Q: What does r²SCAN give for orthorhombic LaSrPdAg intermetallic (space group Amm2, no. 38)?
A: The crystallographic density Dx is 6.474 g/cc, the mean nearest-neighbour distance is 3.004 Å, the cell parameter a is 4.950 Å, the b is 4.094 Å, the cell parameter along the c axis is 11.16 Å and the mean distance between the lanthanum site and the 7 closest atoms is 3.208 Å.

Q: What does r²SCAN give for tetragonal LaTi2PdAu intermetallic (space group I4mm, no. 107)?
A: The crystallographic density Dx is 8.295 g/cc, the mean nearest-neighbour distance is 2.744 Å, the cell parameter a is 4.470 Å, the cell parameter along the c axis is 10.78 Å and the mean distance between the gold site and the 5 closest atoms is 2.663 Å.

Task: estimate the r²SCAN+D3(BJ) result for monoclinic Bi2SSeTe (space group P2_1/m, no. 11).
Answer: crystallographic density Dx 7.132 g/cc, mean nearest-neighbour distance 2.842 Å, cell parameter a 7.227 Å, b 4.180 Å, cell parameter along the c axis 10.48 Å and angle β between the conventional lattice vectors a and c 105.1 deg

Q: What does HSE give for tetragonal ordered Cd0.75Zn0.25S (space group I-42m, no. 121)?
A: The crystallographic density Dx is 4.596 g/cc, the mean nearest-neighbour distance is 2.432 Å, the cell parameter a is 5.772 Å, the cell parameter along the c axis is 11.51 Å and the mean distance between the sulfur site and the 4 closest atoms is 2.500 Å.

Q: What does r²SCAN give for Hf3Zn2Ga (space group P4/mmm)?
A: The crystallographic density Dx is 11.44 g/cc, the mean nearest-neighbour distance is 2.867 Å, the cell parameter a is 3.082 Å, the cell parameter along the c axis is 11.24 Å and the mean distance between the gallium site and the 12 closest atoms is 2.957 Å.

Q: What does r²SCAN give for Co2Al2GaSi (space group Imma)?
A: The crystallographic density Dx is 5.531 g/cc, the mean nearest-neighbour distance is 2.403 Å, the cell parameter a is 5.380 Å, the b is 5.395 Å, the cell parameter along the c axis is 11.16 Å and the mean distance between the gallium site and the 9 closest atoms is 2.564 Å.

Q: What does r²SCAN give for In3SbP3As (space group Amm2)?
A: The crystallographic density Dx is 5.077 g/cc, the mean nearest-neighbour distance is 2.581 Å, the cell parameter a is 4.150 Å, the b is 9.572 Å, the cell parameter along the c axis is 10.44 Å and the mean distance between the antimony site and the 4 closest atoms is 2.721 Å.

Q: What does r²SCAN give for tetragonal Hf4CuZn intermetallic (space group P4/mmm, no. 123)?
A: The crystallographic density Dx is 12.25 g/cc, the mean nearest-neighbour distance is 2.864 Å, the cell parameter a is 3.182 Å, the cell parameter along the c axis is 11.28 Å and the mean distance between the hafnium site and the 12 closest atoms is 3.040 Å.